* second intermediate in the aqueous cleavage of the Si-O bond of SiF3-OHf(OH)3 (a cluster model of a silicate of Hf) by HF2⁻, 3 further explicit waters, etchant at 1 mol/L, associative path; at this point: adduct: B3LYP-D4/C-PCM Si–O_LG distance (LG: leaving group) 1.703 Å
* a-InGaZnO (In:Ga:Zn = 5:1:3), O atom (bonded to 3 In and 1 Zn; 3.72 Å from the defect) at interstitial H (charge -1; as a hydroxyl; nearest metals Zn at 2.4 Å, Zn at 2.5 Å, In at 2.7 Å, In at 3.0 Å and Zn at 3.1 Å): r2SCAN (remark: not checked against measurements; a learned potential made the glass; it may ionize in a larger cell; metals trap two of the electrons, and in HSE06 such forms are almost never as stable as charge +1; without the cell's charged background, about 0.2 eV higher per unit of positive charge; with the core hole its sign may differ) initial-state O 1s core-level binding energy shift relative to the O average in the defect-free film -0.06 eV, initial-state ΔBE(O 1s) vs. the same atom without the defect -0.09 eV
* ordered Hf0.5Zr0.5O2 in Pc, no. 7, complex formed by a carbon-for-oxygen substitution and a strontium-for-hafnium substitution, ordered alloy, lowest-energy configuration for each charge state: DD-r²SCAN (remark: not checked against measurements) relaxation volume in charge state 0 18.0 Å3, biaxial strain coefficient of the formation energy, (001) plane, tensile strain positive, charge state q = 0 -393 meV/%, slope of defect formation energy vs. axial tensile strain, uniaxial stress in the [100] direction, q = 0 -30 meV/%
* reaction Rh(CH2CHCHCH2)(Cp)* + H* → Rh(CH2CHCHCH2)* + CpH* on Rh(100): harmonic transition-state theory on RPBE//rev-vdW-DF2 (remark: the saddle is only one stage's, and another may be higher; DFT didn't follow the whole path) common logarithm of the rate constant of the back reaction in s⁻¹ per site, at 300 °C and unit coverages 3.2
* wurtzite aluminum nitride in P63mc, no. 186, complex formed by a beryllium-for-aluminum substitution and a germanium-for-aluminum substitution, charge +1, spin 1/2, about C1 symmetry, nucleus: N with 4 Al at 1.89 to 1.90 Å, 2.88 Å from the atom with the most spin: r²SCAN on HSE06 geometries (remark: in a test radical the isotropic part was over 25% off the all-electron value) isotropic hyperfine parameter A_iso of ¹⁴N 4.56 MHz, axial part b of the ¹⁴N hyperfine interaction (A∥ = a_iso + 2b) 2.81 MHz
* reaction AlH3(N(CH3)3)* → AlH2(N(CH3)3)* + H* on Al/Ni-terminated NiAl(110) precovered with 3.7 (Cp) per nm², 1.64 nm² surface supercell: optB88-vdW//rev-vdW-DF2 (remark: the same calculation in rev-vdW-DF2 missed its lab check on clean surfaces' barriers; the layer rearranges into a higher form than its reference, and a lower one may exist; the clean surface's cell may differ in width) change in apparent activation energy relative to the clean surface, both measured from the gas phase 0.59 eV
* zero-bias MIM junction of FE HfO2(111) (Pca2_1) with Ru(0001) on both sides, 6 cation planes thick, hcp Ru strained to fit the film, abrupt single-domain model, polarization counted from cubic fluorite, polarized from bottom to top, with one O vacancy just above cation plane 1 from the bottom (by its place in the cubic fluorite), on a site that is fourfold in the bulk, one per 45 Å², neutral cell: r²SCAN+rVV10 (remark: not checked against measurements; includes a local reversal of the film's polarization) formation energy of a vacancy with respect to O2 at 0 K, without correction 5.12 eV
* bare Cu(100) substrate, ordered monolayer of the alcohol C10H5F17O (R-OH → RO* + ½ H2, R = 1H,1H,2H,2H-perfluorodecyl), areal density 2.25 nm⁻², 1-molecule supercell: rev-vdW-DF2 (remark: this kind of calculation missed its lab check; such changes were mostly too negative) work function difference (coated minus uncoated) -0.51 eV
* hydroxylated (-111) face of monoclinic-phase ZrO2 bearing 4.5 bridging OH groups per square nanometer, C atom (bonded to 3 H and O; one of 4 alike) of intact adsorbed Hf(OMe)4, 0.75 nm⁻² coverage: PBEsol ΔSCF on r²SCAN+rVV10 geometries (remark: its lab check passed, but had no case like this; a bond of the surface opens) EB(C 1s) (adsorbate-free surface E_vac = 0, calibrated to one experimental line) 291.24 eV
* a-InGaZnO (In:Ga:Zn = 2:1:2), Ga atom (bonded to 4 O; 3.94 Å from the defect) at an O vacancy holding one H (charge -1; as H on metal; the missing O was bonded to 2 In and 2 Zn; nearest metals In at 2.0 Å, Zn at 2.0 Å, In at 2.1 Å, Zn at 2.3 Å and Ga at 3.4 Å): r2SCAN (remark: not checked against measurements; a learned potential made the glass; it may ionize in a larger cell; metals trap two of the electrons, and in HSE06 such forms are almost never as stable as charge +1; without the cell's charged background, about 0.2 eV higher per unit of positive charge; with the core hole its sign may differ) initial-state Ga 1s core-level binding energy shift relative to the Ga average in the defect-free film 0.05 eV, initial-state ΔBE(Ga 1s) vs. the same atom without the defect 0.13 eV
* cubic boron nitride in F-43m, no. 216, complex formed by a carbon-for-nitrogen substitution and a sulfur-for-nitrogen substitution, charge +1, spin 1/2, about Cs symmetry, nucleus: B with 2 N at 1.52 Å, 1 C at 1.57 Å and 1 S at 1.81 Å, 1.57 Å from the atom with the most spin: PBEsol on HSE06 geometries ¹¹B Fermi contact term A_iso 13.0 MHz, dipolar hyperfine coupling T of ¹¹B (A∥ = a_iso + 2T) 4.11 MHz, e²qQ/h for ¹¹B 1.78 MHz, net spin within the atom's Voronoi cell 0.037 electrons
* second TS of Si-N bond scission by H3PO4 in aqueous solution (Si(NH2)(OH)2-NH2 cluster model of silicon nitride), 3 further explicit waters, etchant at 1 mol/L, associative path; at this point: H transfer: B3LYP-D4/C-PCM Si–N_LG distance (LG: leaving group) 1.785 Å, imaginary frequency magnitude 217 cm-1
* reaction Ru(CH3)Cp(CO)2* → RuCp(CO)2* + CH3* on Ru(0001) precovered with 10.1 O per nm², 1.59 nm² surface supercell: optB88-vdW//rev-vdW-DF2 (remark: the same calculation in rev-vdW-DF2 missed its lab check on clean surfaces' barriers) ETS − EIS, with the adsorbed reactant as initial state 0.89 eV
* a-InGaZnO (In:Ga:Zn = 2:3:1), O atom (bonded to 1 In and 3 Ga; to 1 In and 2 Ga without the defect; 3.67 Å from the defect) at an O vacancy holding one H (charge -1; as H on metal; the missing O was bonded to 1 In, 2 Ga and 1 Zn; nearest metals Ga at 1.6 Å, Ga at 1.8 Å, Zn at 2.5 Å, In at 2.8 Å and Ga at 3.3 Å): LAK on r²SCAN geometries (remark: such values missed their lab check; a learned potential made the glass; metals trap two of the electrons, and in HSE06 such forms are almost never as stable as charge +1) ¹⁷O quadrupolar coupling constant C_Q -1.63 MHz
* rutile SnO2 in P42/mnm, Ag on Sn's site, charge 0, spin 1/2, about C2h symmetry, nucleus: O with 2 Sn at 2.02 Å and 1 Ag at 2.17 Å, 2.17 Å from the atom with the most spin, mean of 2 alike: r²SCAN on HSE06 geometries (remark: in a test radical the isotropic part was over 25% off the all-electron value) ¹⁷O hyperfine coupling (Axx + Ayy + Azz)/3 -81.6 MHz, A_dip(¹⁷O) (A∥ = A_iso + 2A_dip) -36.8 MHz
* cubic magnesium oxide in Fm-3m, no. 225, rhenium-for-magnesium substitution, N↑ − N↓ equivalent to 2 μB at q = +1 and 1 μB at q = 0: r2SCAN configuration coordinate displacement ΔQ for the +1/0 transition 1.08 amu^½ Å, maximum atomic displacement between charge states +1 and 0 0.10 Å
* polar Pca2₁ phase of Hf0.75Zr0.25O2 with 3.12 cat.% Sr and compensating vacancies on 1.56% of O sites, stress-free, one Hf23Zr8SrO63 SQS, homogeneous ferroelectric reversal, oxygen shifting across the cation planes via the Pbcm phase: r²SCAN+rVV10 average volume per cation in the transition-state structure 32.82 Å3, theoretical bandgap (at the transition state) 3.90 eV
* Al atom dissolved interstitially in amorphous W36Si14N50, relaxed from the largest voids, site-averaged: r2SCAN (remark: not checked against measurements; a learned potential made the glass; the glass settled further at some sites; an estimate, as the glass settled further at some sites) insertion energy relative to bulk Al -1.12 eV
* a-InGaZnO (In:Ga:Zn = 1:2:1), Ga atom (bonded to 4 O at 1.80 to 1.94 Å), undefected host, quenched structure no. 8: LAK on r²SCAN geometries (remark: such values missed their lab check; a learned potential made the glass) ⁷¹Ga NMR quadrupolar coupling parameter C_Q 17.0 MHz
* amorphous ternary oxide containing indium and gallium in a mole ratio of 1 to 1, In atom (bonded to 6 O; 3.90 Å from the defect) at an O vacancy holding one H (charge -1; as H on metal; the missing O was bonded to 3 In and 1 Ga; nearest metals Ga at 1.7 Å, In at 2.0 Å, In at 2.4 Å, In at 2.7 Å and In at 2.9 Å): r2SCAN (remark: not checked against measurements; a learned potential made the glass; the structure isn't a minimum in HSE06; it may ionize in a larger cell; metals trap two of the electrons, and in HSE06 such forms are almost never as stable as charge +1; without the cell's charged background, about 0.2 eV higher per unit of positive charge; with the core hole its sign may differ) initial-state In 1s core-level binding energy shift relative to the In average in the defect-free film 0.51 eV, initial-state ΔBE(In 1s) vs. the same atom without the defect 0.07 eV
* cubic barium zirconate in Pm-3m, no. 221, cubic perovskite, ideal tensile test along [111], cell free to relax under zero stress in the other components: PBEsol (remark: the same calculation in r2SCAN missed its lab check; in r2SCAN an instability sets in before the peak) theoretical tensile strength, taken at the first true-stress peak 53.3 GPa
* a-InGaZnO (In:Ga:Zn = 4:1:1), O atom (bonded to 4 In; 2.89 Å from the defect) at interstitial H (charge -1; as a hydroxyl; nearest metals Ga at 2.4 Å, In at 2.7 Å, In at 2.7 Å, In at 2.9 Å and In at 3.1 Å): r2SCAN (remark: such values missed their lab check; a learned potential made the glass; metals trap two of the electrons, and in HSE06 such forms are almost never as stable as charge +1; includes a lasting rearrangement of the glass) ¹⁷O quadrupolar coupling constant C_Q -2.64 MHz, asymmetry parameter of the nuclear quadrupole interaction 0.71
* a-InGaZnO (In:Ga:Zn = 1:4:1), O atom (neighbours Ga at 1.83 Å (which has 5 O), Zn at 1.83 Å (4 O), Ga at 1.92 Å (3 O); 2.42 Å from the defect) at an O vacancy holding one H (charge -1; as H on metal; the missing O was bonded to 2 Ga and 1 Zn; nearest metals Ga at 1.5 Å, Ga at 1.5 Å, Zn at 2.1 Å, Zn at 3.5 Å and Zn at 3.6 Å): LAK on r²SCAN geometries (remark: such values missed their lab check; a learned potential made the glass; metals trap two of the electrons, and in HSE06 such forms are almost never as stable as charge +1) ¹⁷O quadrupolar coupling constant C_Q 3.30 MHz, asymmetry parameter of the nuclear quadrupole interaction 0.34
* orthorhombic dimolybdenum carbide in Pbcn, no. 60, potassium-for-molybdenum substitution: optB86b-vdW on r²SCAN geometries (remark: not checked against measurements) solution energy of K relative to bulk K and bulk Mo 5.67 eV